DFT results

## rhombohedral Pb₂CdSn₂S₅ (R3̄m), (112̄0) surface plane, 4.1 Å slab
DFT (r2SCAN) results
theoretical minimum direct band gap: 1.962 eV

## Au6Ag2In (C2/m), (100) surface, 8.7 Å film
hybrid DFT (HSE06) results
remark: doubtful
work function φ: 4.6 eV

## Po6Bi2As4Se3 (C2/m)
r2SCAN+D3(BJ) results
E_form: -0.1 eV atom⁻¹

## TaV₅W₆, (001) surface slab, film thickness ~13 Å, {110}-oriented with respect to the parent cubic axes, Ti in place of the outermost V
hybrid DFT (HSE06) results
electronic density of states near the Fermi level (within about 0.2 eV): 0.733 states/eV per atom

## trigonal ordered TaW₀.₅Mo₀.₅N₂ (P3m1), neutral W(Ta) defect (site 2 of 2), 32-atom host supercell, chemical potentials taken from the elemental phases
optB86b-vdW results
remark: doubtful: it includes the strain energy of another functional's geometry
defect formation enthalpy ΔH_f: 1.4 eV

## monoclinic ordered Cd₀.₂Zn₀.₈S₀.₄Te₀.₆ (Cm), (010) surface plane, 8.3 Å slab
Stillinger-Weber (force field) results
surface energy: 0.8 J/m²

## rock-salt ThC (Fm-3m)
r2SCAN+SOC results
cell volume per atom: 19 Å3/atom

## monoclinic ordered Ga₀.₄Al₀.₆P₀.₂Sb₀.₃As₀.₅ (C2)
hybrid DFT (HSE06) results
mixing energy relative to Ga₂Al₃PAs₄ and Ga₂Al₃PSb₄ in the Imm2 structure: 17.99 meV/atom

## orthorhombic SrSnS₂ (Pmn2₁)
SevenNet-l3i5 (machine-learned potential) results
remark: without LO-TO splitting
highest Γ-point phonon frequency: 216 cm⁻¹

## orthorhombic HfTa₅W₆ (Immm), (001) surface plane, 13.7 Å slab
DFT (r2SCAN) results
surface energy: 3.1 J/m²

## tetragonal RhCo₂Pt (I4̄m2)
DFT (r2SCAN) results
theoretical bandgap energy: 0.0 eV

## wolframite-type NiMoO₄ (P2/c), Li(Ni) defect, 25% Li-doped
B1WC results
remark: not the ground state
theoretical gap between the highest occupied and lowest unoccupied levels: 0.000 eV
net spin magnetic moment per cell: 5 μ_B
maximum spin magnetic moment on a single atom: 1.496 μ_B

## AgIn4 (I4/m), (001) surface, 9.8 Å film
N12 results
remark: doubtful: the cells may differ in a second way, such as a distortion that only some of them made, so their differences needn't come from the stated change
work function φ: 3.6 eV

## orthorhombic Na₂PtS₂ (Immm), (010) surface plane, 13.2 Å slab
rev-vdW-DF2 results
CBM depth below vacuum: 4.3 eV

## monoclinic CrAs₂ (C2/m), (100) surface plane, 7.6 Å slab
DFT (r2SCAN) results
electronic density of states near the Fermi level (within about 0.2 eV): 0.580 states/eV per atom
spin polarization near E_F: 14.68 %
maximum spin magnetic moment on a single atom: 2.608 μ_B

## cubic ordered CsCl₀.₇₅Br₀.₂₅ (Pm3̄m), neutral V(Cl) defect, 32-atom host supercell, chemical potentials taken from the elemental phases
DFT (LDA) results
remark: doubtful: it includes the strain energy of another functional's geometry
defect formation enthalpy ΔH_f: 5.2 eV

## YbPt2 (Fd-3m)
revTPSS results
electronic density of states near the Fermi level (within about 0.4 eV): 0.595 states/eV per atom

## Ag4SiO4 (P42/n), (001) surface, 9.3 Å film
SevenNet-l3i5 (machine-learned potential) results
surface energy: 0.6 J/m²

## Y8NSe3S3 (R-3m), neutral S-on-Se antisite, 30-atom cell
DFT-PBEsol results
electronic density of states near the Fermi level (within about 0.4 eV): 0.396 states/eV per atom

## monoclinic SrTaNO₂ (Pm), neutral V(O) defect (site 2 of 6), 30-atom host supercell, chemical potentials taken from the elemental phases
MS1 results
remark: doubtful: it includes the strain energy of another functional's geometry
defect formation enthalpy ΔH_f: 6.1 eV

## Hf3TiMn3Ir (Pmmm)
DFT-PBEsol results
average bond length from Ti to its 8 closest atoms: 2.663 angstrom

## orthorhombic Pd₂SnP (Pnma)
DFT-PBEsol results
lowest zone-center optical phonon frequency (negative if imaginary): 40.76 cm⁻¹

## tetragonal BaTeSe₂ (P4mm), Y(Ba) defect, substituted fraction x = 1/8
rev-vdW-DF2 results
remark: doubtful: it includes the strain energy of another functional's geometry
substitutional energy: 1.0 eV

## tetragonal Ca₂MgAu₃Al₄ (P4̄m2), neutral Mg(Al) defect (site 2 of 3), 30-atom supercell
DFT (r2SCAN) results
mean outward relaxation of the nearest neighbours around the defect: 0.077 angstrom
largest displacement magnitude among host-lattice atoms: 0.086 angstrom